{"formula": "CsInBr₂", "sg": "C2/c", "case": "(001) slab, 6.7 Å film", "xc": "r²SCAN", "remark": "doubtful: it includes the strain energy of another functional's geometry", "surface energy per unit area [J/m²]": 0.06}
{"formula": "TaV₃Te₈", "sg": "P6̄m2", "case": "neutral vanadium interstitial, 36-atom cell", "xc": "rVV10", "density of electronic states g(E) within roughly 0.4 eV on either side of the Fermi level [states/eV per atom]": 0.693, "largest atomic spin magnetic moment [Bohr magnetons]": 2.104}
{"formula": "baryte (barium sulphate)", "experiment": "formation enthalpy = -1473.2 kJ/mol (298 K)", "xc": "r2SCAN+D3(BJ)", "ΔE_f [eV atom⁻¹]": -2.52}
{"formula": "Ag₃Cu₂", "sg": "P4mm", "xc": "PET-MAD-S 1.6 (machine-learned potential)", "lowest optical phonon frequency at Γ (imaginary shown as negative) [cm-1]": 41.43}